Simulation summary

Mg2HfAs (P-3m1) | r2SCAN+rVV10 | volume: 23.0 Å³ per atom
Cu2Nb2B (P4/m, tetragonal) | r²SCAN | net magnetic moment: 0.00 μB per atom
NiOs2O6 (P42/mnm), transition: Néel | HSE06 fit to orders | Curie-Weiss temperature by the fit to orders in HSE06: -1486 K
Al2MnSi (P6_3/mmc, hexagonal) | r²SCAN | net magnetic moment: 0.00 μB per atom